Computed values

CaYCuSe3 [P21/m] by r²SCAN -> elastic stiffness C11 74.3 GPa, elastic stiffness C12 28.9 GPa, elastic stiffness C13 50.2 GPa, elastic stiffness C22 123 GPa, elastic stiffness C23 31.1 GPa, elastic stiffness C33 67.6 GPa